First-principles data

GeWO<sub>5</sub> [P2<sub>1</sub>/c, #14] by r²SCAN+rVV10 → ρ 7.72 g/cc, E<sub>compound</sub> − E<sub>competing</sub> phases 59 meV/atom, cohesive energy (E<sub>coh</sub>) 5.90 eV per atom
NbTeF<sub>2</sub> [P2<sub>1</sub>/m, #11] by r²SCAN+rVV10 → ρ 6.10 g/cc, density of states at the Fermi energy 0.22 per eV per atom
GaInS [P-3m1, #164] by r²SCAN+rVV10 → ρ 5.18 g/cc, E<sub>compound</sub> − E<sub>competing</sub> phases 9 meV/atom, cohesive energy (E<sub>coh</sub>) 3.43 eV per atom, density of states at the Fermi energy 0.13 per eV per atom
HfZnN [Pc, #7] by r2SCAN → ρ 10.78 g/cc, E<sub>compound</sub> − E<sub>competing</sub> phases 56 meV/atom, cohesive energy (E<sub>coh</sub>) 5.43 eV per atom, density of states at the Fermi energy 0.17 per eV per atom
V2SiSe5 [P-1] by r²SCAN+rVV10 (remark: the magnetic order is undecided) → max. atomic moment 2.06 μB, magnetisation μ<sub>0M</sub> 0.25 T, energy of the lowest non-ferromagnetic order relative to the ferromagnetic state 0.0 meV per magnetic atom
Ti2GeWN6 [Ibca] by r2SCAN → total magnetic moment per atom 0.00 μB per atom
SrZn<sub>2</sub>O<sub>7</sub>Te<sub>2</sub> [C2, #5] by r2SCAN → calculated energy gap 3.02 eV
HfAlBO<sub>5</sub> [C2/c, #15] by r2SCAN → ρ 6.91 g/cc, E<sub>compound</sub> − E<sub>competing</sub> phases 95 meV/atom, cohesive energy (E<sub>coh</sub>) 6.97 eV per atom
RuCo<sub>5</sub>Y<sub>4</sub> [C2, #5] by r2SCAN → formation energy per atom -0.15 eV per atom
Fe<sub>2</sub>MnB [Pnma, #62] by PBEsol → max. atomic moment 1.61 μB, magnetisation μ<sub>0M</sub> 1.16 T, abs((N_↑ − N_↓)/(N_↑ + N_↓)) at E<sub>F</sub> 60 %, energy of the lowest non-ferromagnetic order relative to the ferromagnetic state 9 meV per magnetic atom
C15 Ni<sub>2</sub>La by r2SCAN → formation energy per atom -0.25 eV per atom [observed: Ni2La (phase not stated): formation enthalpy = -59.9 kJ/mol]
NiLaO<sub>2</sub> [C2/m, #12], double counting: following, bands: r2scan, kelvin: 600 by r²SCAN+DMFT at 600 K → proportion of the DMFT states at the poorer bandgap edge belonging to one kind of magnetic ion 71 %
Al<sub>3</sub>Rh<sub>4</sub>Ti [P4/mmm, #123] by derived from r²SCAN and from the RPA on formation and cohesion (on r²SCAN's orbitals) → −ΔH<sub>f</sub> per unit volume (RPA) 12.26 kJ/cm³
Cu4SnO4 [P1] by r²SCAN+rVV10 → average volume per atom 11.0 Å^3/atom
VO [Pbcm], transition: Néel by HSE06 fit to orders, Monte Carlo (remark: from a model that lacks a coupling along its rows) → Néel point from a fit to magnetic orders with the HSE06 hybrid functional 947 K
Zr<sub>3</sub>MnN<sub>5</sub> [P6<sub>3</sub>/mmc, #194] by r2SCAN → total magnetic moment per atom 0.00 μB per atom